Sn2Sb2Se5 (space group P-3m1, #164) | the RPA on the rivals' mixture (on r2SCAN's orbitals) | energy above the rivals' mixture by the RPA: 45 meV per atom
zinc-blende CuCl (space group F-43m) | the RPA on the rivals' mixture (on r2SCAN's orbitals) | energy above the rivals' mixture by the RPA: -35 meV per atom
SnHfO3 (space group R-3, #148) | the RPA on the rivals' mixture (on r2SCAN's orbitals) | energy above the rivals' mixture by the RPA: 138 meV per atom
Zr2O3 (space group P-4m2, #115) | the RPA on the rivals' mixture (on r2SCAN's orbitals) | energy above the rivals' mixture by the RPA: 24 meV per atom